When a Pbcn HfO2 (111) slab in vacuum (5 cation layers) (indexed on a 4.9 × 5.7 × 5.2 Å cell, bare) is calculated with r²SCAN+rVV10 (remark: the same calculation in HSE06 missed its lab check; the k-mesh can miss a band edge), the E_vac − E_VBM(bulk) averaged over both surfaces is 7.87 eV.

When a free-standing (100) film of 6 cation layers cut from rutile (P42/mnm) TiO2 (2×2 cell, with 1 × (O replaced by 2 F) on each face per 54 Å² cell) is calculated with one-shot HSE06 on r²SCAN+rVV10 orbitals and geometries (remark: not checked against measurements; the k-mesh can miss a band edge), the IE (higher-E_vac face) is 8.84 eV and the ionisation potential referenced to the lower of the two faces' vacuum levels is 8.81 eV.

We ran HSE06 on r²SCAN+rVV10 geometries on a free-standing (100) film of 5 cation layers cut from body-centred tetragonal (P42/mnm) AlN (indexed on a 5.3 × 5.3 × 3.1 Å cell, bare) (remark: this method missed its lab check; the k-mesh can miss a band edge) and found that its E_vac − E_VBM(bulk) averaged over both surfaces is 6.68 eV.

We ran one-shot HSE06 on r²SCAN+rVV10 orbitals and geometries on a slab model of the orthorhombic Pca21 ZrO2 (101) surface (free-standing, 12 cation layers) (polar axis c, 1×2 cell, with 1 × (O²⁻ added on the positive face and O²⁻ taken off on the negative face) per 74 Å² cell) (remark: not checked against measurements; the k-mesh can miss a band edge) and found that its ionization energy at the positive polar face is 7.40 eV, its IP on the negative side of the polarization is 6.81 eV, its E_ea (positively polarised face) is 2.45 eV, its χ (P⁻ surface) is 1.86 eV and its calculated band gap (counting any surface states) is 4.95 eV.

When an m-Hf0.5Zr0.5O2 (-101) slab in vacuum (P21/c, 5 cation layers) (Hf and Zr in alternate planes, bare) is calculated with HSE06 on r²SCAN+rVV10 geometries (remark: this method missed its lab check; the k-mesh can miss a band edge), the ionization energy (IE) from the bulk VBM to the higher of the two faces' vacuum levels is 7.80 eV and the bulk-referenced ionization potential on the side with the lower vacuum level is 7.76 eV.

We ran r²SCAN+rVV10 on a free-standing α-PbO2-type (Pbcn) GeO2(001) slab with 5 cation layers (indexed on a 4.3 × 5.3 × 4.8 Å cell, bare) (remark: not checked against measurements; the k-mesh can miss a band edge) and found that its ionisation energy (mean of both faces) is 9.14 eV, its electron affinity E_vac − E_C (avg. of both sides) is 5.79 eV and its calculated band gap (counting any surface states) is 3.35 eV.

We ran one-shot HSE06 on r²SCAN+rVV10 orbitals and geometries on an isolated ZnO(0001) slab of 6 cation planes built from the P6_3mc wurtzite phase (2×2 cell, with 2 × (F⁻ added on the positive face and H⁺ added on the negative face) per 36 Å² cell) (remark: this method missed its lab check; sensitive to the arrangement of H; the k-mesh can miss a band edge) and found that its ionisation energy from the bulk band edge (polarisation's positive face) is 7.99 eV and its ionisation potential from the bulk valence band maximum at the negatively polarised face is 5.90 eV.

When an m-HfO2 (-111) slab in vacuum (P21/c, 6 cation layers) (bare, doped with 1 Al for Hf and 1 interstitial H per 44 Å² cell, dopants in the middle layers) is calculated with r²SCAN+rVV10 (remark: not checked against measurements; the k-mesh can miss a band edge), the IE (higher-E_vac face) is 6.84 eV, the ionisation potential referenced to the lower of the two faces' vacuum levels is 6.58 eV, the electron affinity of the surface with the higher vacuum level is 2.86 eV, the depth of the conduction band minimum below the lower of the two surface vacuum levels is 2.60 eV and the calculated band gap (counting any surface states) is 3.98 eV.